DFT results

| crystal | space group | functional | result |
|---|---|---|---|
| triclinic C₂₄H₂₇N₃O₈SZn | P1 | r²SCAN+rVV10 | stiffness matrix element C24 -13.3 GPa; stiffness matrix element C25 0.2 GPa; stiffness matrix element C26 -3.4 GPa; stiffness matrix element C34 -22.4 GPa; stiffness matrix element C35 0.0 GPa; stiffness matrix element C36 -3.7 GPa |
| orthorhombic Ti₂BiSb₃ | Fmm2 | r2SCAN | stiffness matrix element C44 76.2 GPa; stiffness matrix element C55 37.5 GPa; stiffness matrix element C66 37.2 GPa |
| Ta4AlGe | I422 | r2SCAN | stiffness matrix element C11 313 GPa; stiffness matrix element C12 170 GPa; stiffness matrix element C13 130 GPa; stiffness matrix element C33 347 GPa; stiffness matrix element C44 149 GPa; stiffness matrix element C66 126 GPa |
| TiRhZn | Cmcm | r2SCAN | stiffness matrix element C44 70.3 GPa; stiffness matrix element C55 92.6 GPa; stiffness matrix element C66 53.1 GPa |
| monoclinic BaFe₂Se₃ | Pm | r²SCAN+rVV10 | stiffness matrix element C46 3.4 GPa |
| monoclinic Sc₂NiGa₃ | Cm | r2SCAN | stiffness matrix element C11 185 GPa; stiffness matrix element C12 61.7 GPa; stiffness matrix element C13 54.4 GPa; stiffness matrix element C22 182 GPa; stiffness matrix element C23 83.7 GPa; stiffness matrix element C33 162 GPa |
| orthorhombic DyNiGe₂ | Cmcm | r2SCAN | stiffness matrix element C11 155 GPa; stiffness matrix element C12 83.7 GPa; stiffness matrix element C13 71.6 GPa; stiffness matrix element C22 176 GPa; stiffness matrix element C23 112 GPa; stiffness matrix element C33 156 GPa |
| tetragonal Sr₂In | I4/mmm | r2SCAN | stiffness matrix element C11 37.9 GPa; stiffness matrix element C12 12.3 GPa; stiffness matrix element C13 14.1 GPa; stiffness matrix element C33 27.0 GPa; stiffness matrix element C44 16.0 GPa; stiffness matrix element C66 18.6 GPa |
| brownmillerite Sr₂Fe₂O₅ | Ima2 | r²SCAN+U | stiffness matrix element C44 51.8 GPa; stiffness matrix element C55 62.6 GPa; stiffness matrix element C66 67.6 GPa |
| hexagonal Mg₃Ni₂PtIn₃ | P6̄2m | r2SCAN | stiffness matrix element C11 156 GPa; stiffness matrix element C12 66.0 GPa; stiffness matrix element C13 71.0 GPa; stiffness matrix element C33 92.6 GPa; stiffness matrix element C44 45.8 GPa |
| HfZn3 | Pm-3m | r2SCAN | stiffness matrix element C11 130 GPa; stiffness matrix element C12 104 GPa; stiffness matrix element C44 83.6 GPa |
| LaMg2InSi | I4mm | r2SCAN | stiffness matrix element C11 93.4 GPa; stiffness matrix element C12 40.2 GPa; stiffness matrix element C13 42.5 GPa; stiffness matrix element C33 90.3 GPa; stiffness matrix element C44 39.7 GPa; stiffness matrix element C66 45.2 GPa |